DFT results

AlN(10-10) passivated with a single OH on every outermost Al and a single H on every outermost N, etch step *Al + *NH + HCl(g) + H2O(g) → *Al-Cl + *NH-H + H2O(g) (HCl splitting its H-Cl bond over Al and NH, with H2O as the proton's relay), 0.93 nm² slab model by HSE06-D3(BJ)//r²SCAN+rVV10 (remark: not checked against measurements; a better way to the gas may need less; a higher saddle may lie on the way; a lower path may exist; the saddle covers only a later part of the step; the surface is metastable, as it has a lower form) → effective barrier (largest energy rise from an earlier to a later state along the pathway, including desorption) 2.55 eV
F out-diffusion at Si-terminated ZrSi2(021), c < a < b setting, F overlayer of 9.8 nm⁻² (6/cell), least-bound adatom moving from its lowest-energy site at 2.58–5.16 Å depth to its lowest-energy site at ≤ 2.58 Å, the rest remaining on the surface by RPBE on rescaled rev-vdW-DF2 geometries (remark: not checked against measurements; a lower minimum on the inner side makes the barrier from there higher; the saddle leads to a state with another adatom moved) → overall classical barrier height (ZPE excluded) 0.61 eV